First-principles data

| formula | space group | case | method | remark | result |
|---|---|---|---|---|---|
| amorphous In-Ga-Zn-O (In:Ga:Zn = 5:1:3) | - | Ga atom (bonded to 5 O; 3.73 Å from the defect) at interstitial H (charge +1; as a hydroxyl; nearest metals In at 2.6 Å, In at 2.6 Å, In at 2.7 Å, In at 2.7 Å and In at 2.8 Å) | r²SCAN | such values missed their lab check; a learned potential made the glass; the sign means little, as η is near 1 | ⁷¹Ga quadrupolar coupling constant C_Q 10.0 MHz; asymmetry parameter of the nuclear quadrupole interaction 0.91 |
| wurtzite GaN | - | silver in an interstitial position, charge +2, spin 1/2, about Cs symmetry, nucleus: Ga with 4 N at 1.88 to 2.03 Å and 1 Ag at 2.53 Å, 4.24 Å from the atom with the most spin, mean of 2 alike | PBEsol on HSE06 geometries | the isotropic part lacks core polarization | Fermi contact term for ⁶⁹Ga -9.22 MHz; b(⁶⁹Ga) (axial hf term, A∥ = a + 2b) 0.60 MHz |
| baddeleyite-type HfO2 | - | substitutional calcium on the hafnium site complexed with hydrogen in an interstitial position, charge 0, spin 1/2, about C1 symmetry, nucleus: Hf with 7 O at 2.04 to 2.24 Å, 3.45 Å from the atom with the most spin, mean of 2 alike | PBEsol on HSE06 geometries | this charge is never the stable one; the isotropic part lacks core polarization | isotropic component of the ¹⁷⁷Hf hyperfine tensor -8.10 MHz; axial part (A∥ − A_iso)/2 of the ¹⁷⁷Hf hyperfine tensor 0.36 MHz |
| YAl3N4 | Cm, monoclinic | substitutional strontium on the aluminum site, an ordered alloy, on the 2a site with 4 N neighbours at a mean 1.96 Å | HSE | a lower state may be missing; a charge may not be stable; the host's gap may be too narrow; not checked against measurements | (1+/0) donor level above the valence band 0.06 eV; (1+/0) donor level below the conduction band 3.67 eV |
| amorphous In-Ga-Zn oxide (In:Ga:Zn = 4:1:1) | - | In atom (bonded to 5 O and 1 H; to 6 O without the defect; 1.80 Å from the defect) at interstitial H (charge -1; as H on metal; nearest metals Zn at 1.7 Å, In at 1.8 Å, Ga at 2.8 Å, In at 3.3 Å and In at 3.4 Å) | r²SCAN | such values missed their lab check, which had only other elements; a learned potential made the glass; usually not the lowest form at this charge | ¹¹⁵In C_Q -296 MHz; asymmetry parameter of the nuclear quadrupole interaction 0.69 |
| low-cristobalite SiO2(101) (single-silanol coverage: 4.9 nm⁻²) | - | band of the O-H stretch of weakly hydrogen-bonded OH bonded to Hf and Si (one mode per cell) at the reacting site after the step In-O-H* + HfCl4 → In-O-HfCl3* + HCl (earlier: InMe3 binds at O-H and loses Me as CH4, then H2O replaces the grafted group's Me with OH, releasing CH4 (twice)), 1.6 nm² cell | rev-vdW-DF2 | not checked against measurements; the product may have lower forms | infrared intensity per cell for polarization perpendicular to the surface 0.4 km/mol |
| Mo3Al | Pm-3n, cubic | helium hopping between interstitial positions, under 1 bar of He, as if the solution stayed dilute and no compound formed | r2SCAN + harmonic transition-state theory | not checked against measurements | base-10 logarithm of the permeability in atoms per meter per second at 100 °C -56.2; base-10 logarithm of the permeability in atoms per meter per second at 400 °C -24.0; base-10 logarithm of the permeability in atoms per meter per second at 800 °C -9.0 |
| MgZnSe2 | P-4m2, tetragonal | substitutional iridium on the zinc site, an ordered alloy | DD-RSH-CAM | spin-orbit coupling matters here, and is left out; less sure for a partly filled d or f shell | (2+/1+) double donor level above the valence band 0.49 eV; (2+/1+) double donor level below the conduction band 3.26 eV; (1+/0) donor level above the valence band 1.11 eV; (1+/0) donor level below the conduction band 2.65 eV; (0/1-) acceptor level above the valence band 2.94 eV; (0/1-) acceptor level below the conduction band 0.81 eV |